reaction [La(C₆H₄O₂)(H₂O)₆]⁺ + C₆H₄O₂²⁻ = [La(C₆H₄O₂)₂(H₂O)₅]⁻ + H₂O in water, ligand, in any protonation state: catecholate
functional: ωB97M-V/SMD//B3LYP-D4 with 12 explicit outer waters
remark: this method missed its lab check; the method's mean absolute error on like measurements is 2.5 log units
log10 of the association constant at 25 °C: 7.4
Δ_rG° at 25 °C: -42.5 kJ mol⁻¹

substitution of H₂O in [Fe(H₂O)₆]²⁺ by Br⁻ to give [FeBr(H₂O)₅]⁺ in water
functional: LC-ωPBE-D3(BJ)/SMD//B3LYP-D4 with no outer waters
remark: the same calculation in ωB97M-V/SMD missed its lab check; the method's mean absolute error on like measurements is 10.4 log units
log10 of the association constant at 25 °C: 6.8